DFT-PBEsol gives Ga2Te5 (space group #87) (uniaxial strain ε = +1.5% along [100]) (remark: without LO-TO splitting) a top optical phonon of 231 cm⁻¹. DFT-PBEsol predicts that Hg3ZnSe4 (space group #160) (remark: without LO-TO splitting) has a top optical phonon of 213 cm⁻¹. hybrid DFT (HSE06) predicts that CaBa4S5 (space group #166) (remark: without LO-TO splitting) has a top optical phonon of 276 cm⁻¹. DFT-PBEsol gives V2Au2MgBaO8 (space group #147) (same cell size and shape as BaMgAg2V2O8) (remark: without LO-TO splitting) a top optical phonon of 869 cm⁻¹. r2SCAN+rVV10 predicts that Ge2SSe3 (space group P-3m1) (remark: without LO-TO splitting) has a top optical phonon of 334 cm⁻¹. DFT-PBEsol predicts that Sn6STe5 (space group #164) ((10-10)-plane biaxial strain: -3%) (remark: doubtful: differences from other cells or methods may come from unequal k-meshes, smearings or other settings; without LO-TO splitting) has a top optical phonon of 191 cm⁻¹. PET-OMat-S (machine-learned potential) gives SnSi7 (space group #8) (+1.6% biaxial strain parallel to (001), zero out-of-plane strain) (remark: without LO-TO splitting) a top optical phonon of 476 cm⁻¹. hybrid DFT (HSE06) gives SnCdPbTe3 (space group #156) (remark: without LO-TO splitting) a top optical phonon of 131 cm⁻¹. DFT (r2SCAN) predicts that Sn2GeSiO8 (space group #44) (remark: without LO-TO splitting) has a top optical phonon of 858 cm⁻¹. DFT (r2SCAN) gives In2CsClBr2 (space group #139) (remark: without LO-TO splitting) a top optical phonon of 131 cm⁻¹. DFT-PBEsol predicts that Ir2MoTi3 (space group #65) (remark: without LO-TO splitting) has a top optical phonon of 296 cm⁻¹. PET-OMat-S (machine-learned potential) predicts that PtCu3 (space group #166) (remark: without LO-TO splitting) has a top optical phonon of 244 cm⁻¹. DFT (r2SCAN) predicts that Ag2PbTiS2Se2 (space group C2) (on the lattice of Ag2PbSnS2Se2) (remark: without LO-TO splitting) has a top optical phonon of 370 cm⁻¹. DFT-PBEsol predicts that YLa3S6 (space group #156) ((11-20)-plane biaxial strain: -1.5%) (remark: without LO-TO splitting) has a top optical phonon of 299 cm⁻¹. DFT (r2SCAN) predicts that ScIrCoAl (space group F-43m) (remark: without LO-TO splitting) has a top optical phonon of 326 cm⁻¹. DFT (r2SCAN) gives Bi3AgS6 (space group #2) (uniaxial strain ε = +1.6% along [010]) (remark: without LO-TO splitting) a top optical phonon of 316 cm⁻¹. GFN1-xTB (tight binding) gives MgBe3SeTe3 (space group #160) (remark: without LO-TO splitting) a top optical phonon of 644 cm⁻¹. DFT-PBEsol predicts that KNaLi2Be4P4 (space group C2/m) (remark: without LO-TO splitting) has a top optical phonon of 672 cm⁻¹. r2SCAN+D3(BJ)-ATM predicts that KIF6 (space group #148) (remark: without LO-TO splitting) has a top optical phonon of 570 cm⁻¹. DFT-PBEsol gives ZrLaAs2 (space group #166) (remark: without LO-TO splitting) a top optical phonon of 223 cm⁻¹. DFT-PBEsol predicts that Zn4Ca3BaGe4 (space group #12) (remark: without LO-TO splitting) has a top optical phonon of 235 cm⁻¹. hybrid DFT (HSE06) gives LaNi2As2 (space group I4/mmm) (+1.5% biaxial strain in the (001) plane, other dimensions held) (remark: without LO-TO splitting) a top optical phonon of 221 cm⁻¹. PBEsol+U+D3(BJ)-ATM gives ZrCd6O8 (space group #225) (remark: without LO-TO splitting) a top optical phonon of 577 cm⁻¹. DFT-PBEsol gives Mn5Mg2STe6 (space group #160) (remark: not the ground state; without LO-TO splitting) a top optical phonon of 346 cm⁻¹. DFT-PBEsol gives Pd5Rh (space group #123) (remark: without LO-TO splitting) a top optical phonon of 233 cm⁻¹. DFT-PBEsol predicts that Hg5MgSe4Te2 (space group #156) (remark: without LO-TO splitting) has a top optical phonon of 250 cm⁻¹. DFT (r2SCAN) predicts that 1T-PtTe2 (remark: without LO-TO splitting) has a top optical phonon of 168 cm⁻¹. DFT (LDA) predicts that Y2GeS (space group #166) (remark: without LO-TO splitting) has a top optical phonon of 269 cm⁻¹. PET-OMAD-S (machine-learned potential) gives In4N2PAs (space group #82) ((001)-plane biaxial strain: -1.5%) (remark: without LO-TO splitting) a top optical phonon of 515 cm⁻¹. hybrid DFT (HSE06) predicts that InZnTi4N2 (space group #187) (remark: without LO-TO splitting) has a top optical phonon of 608 cm⁻¹. PET-MAD-S 1.6 (machine-learned potential) predicts that Zn2Si (space group Fm-3m) (+2% biaxial strain in the (001) plane) (remark: without LO-TO splitting) has a top optical phonon of 212 cm⁻¹. SevenNet-0 (machine-learned potential) gives WTa5CN5 (space group #156) (remark: without LO-TO splitting) a top optical phonon of 678 cm⁻¹.